First-principles data

With SG4, we obtain for monoclinic ordered Ba₀.₂₅Sr₀.₅Ca₀.₂₅Se₀.₇₅S₀.₂₅ in Pm, monoclinic (remark: doubtful: it includes the strain energy of another functional's geometry) a ΔH_mix relative to BaSr₂CaSe₄ (P2/m) and BaSr₂CaS₄ (P2/m) of 10.73 meV/atom.

Calculations on trigonal CaSr₂Sb₂ in P-3m1, trigonal with DFT-PBEsol yield a directionally averaged hole effective mass (harmonic mean) of 0.264 m₀, a Hill shear modulus of 14.50 GPa, an E_Hill of 38.06 GPa, a stiffness matrix element C11 of 54.56 GPa and a stiffness matrix element C12 of 30.76 GPa.

With DFT-HSE06, we obtain for Y2GaAg in Fm-3m a ΔH_f of -0.55 eV atom⁻¹.

Calculations on rhombohedral Ga₃Al₂N₄P in R3m, rhombohedral (under biaxial strain of +1% in the (10-10) plane) with HSE12 yield an energy difference ΔE with respect to the unstrained lattice of 2.720 meV/atom and a half-trace of the in-plane stress tensor (compression negative) of 3.524 GPa.

Calculations on trigonal ordered In₀.₃₇₅Ga₀.₆₂₅Se₀.₆₂₅S₀.₃₇₅ in P3m1, trigonal (under biaxial strain of +0.75% in the (0001) plane) with rVV10 (remark: without LO-TO splitting) yield a highest phonon wavenumber at q = 0 (without LO–TO splitting) of 289 cm-1.

With DFT-r2SCAN, we obtain for SrB2HfO6 in R-3c a static dielectric constant of 10.2.

With PET-OMat-S (machine-learned potential), we obtain for orthorhombic TaTiSi₄ in Amm2, orthorhombic a ΔH_f of -0.44 eV atom⁻¹.

With PET-OMAD-S (machine-learned potential), we obtain for trigonal Hf₂C in P-31m, trigonal (in the Nb₂C lattice) a lowest Γ-point phonon frequency excluding acoustic modes (imaginary reported as negative) of 107.9 cm-1.

Calculations on monoclinic Ba₂N₂H in C2/c, monoclinic with DFT-HSE06 yield a volume of 20.8 A^3/atom.

With DFT-PBEsol, we obtain for orthorhombic GaAl₃As₃Bi in Pmm2, orthorhombic a B_0 of 63 GPa.

Calculations on rhombohedral ordered In₀.₈Ga₀.₂As₀.₈Sb₀.₂ in R3m, rhombohedral (in the In₄GaP₄Sb lattice) with DFT-HSE06 yield a calculated energy band gap of 0.00 eV.

As measured, SrMoO4 (I41/a) has a formation enthalpy of -370 kcal/mol (298 K). With DFT-PBEsol, we obtain for SrMoO4 in R-3m a ΔH_f of -2.27 eV atom⁻¹.